Computed values

formula, space group, case, theory, remark, result
gaseous Te(NMe2)2, -, name: bis(dimethylamido)tellurium, ωB97X-D3(BJ), -, net atomic charge of tellurium in the Hirshfeld scheme 0.23 e; sum of Hirshfeld atomic charges within each NMe2 ligand -0.12 e
wurtzite GaN, P63mc, "Sc on Ga's site, neutral, averaged over directions", r²SCAN + T-matrix and Boltzmann transport, this method missed its lab check, "lattice contribution to the thermal conductivity at room temperature with 1 × 10¹⁷ defects per cm³ 240 W m⁻¹ K⁻¹; κ_ph (T = 300 K, n_def = 1 × 10¹⁸ cm⁻³) 239 W m⁻¹ K⁻¹; lattice thermal conductivity (LTC) with 1 × 10^19 defects/cm^3 at room temperature 230 W m⁻¹ K⁻¹; lattice thermal conductivity (LTC) with 1 × 10^20 defects/cm^3 at room temperature 174 W m⁻¹ K⁻¹; κ_lat(300 K) at a defect concentration of 1×10²¹ cm⁻³ 71.3 W m⁻¹ K⁻¹"
isolated K⁰–I⁰ atom pair, -, "for the lowest state found, signed by the polarity of the iodine end", scalar-relativistic r²SCAN, -, dipole moment at a separation of 0.6 Å -2.23 D; dipole moment at a separation of 0.7 Å -0.18 D; dipole moment at a separation of 0.8 Å -0.78 D; dipole moment at a separation of 0.9 Å -2.44 D; dipole moment at a separation of 1 Å -2.64 D; dipole moment at a separation of 1.1 Å -2.46 D
"amorphous WO3 surface bearing 4.1 OH groups per square nanometer, a model of the native oxide on W metal", -, "reaction O-H* + Ru(tmm)(CO)3 → O-Ru(CO)3(tmm·H)* (Ru(tmm)(CO)3 = tricarbonyl(trimethylenemethane)ruthenium) at a full inhibitor layer of (dimethylamino)trimethylsilane (bound by SiMe3(NMe2) + H* → SiC3H9* + C2H7N; 2.7 per nm²), 1.46 nm² surface unit cell", r²SCAN+rVV10, not checked against measurements; one patch of a glass that a learned potential made, energy of the adsorbed products relative to the separated reactants 2.14 eV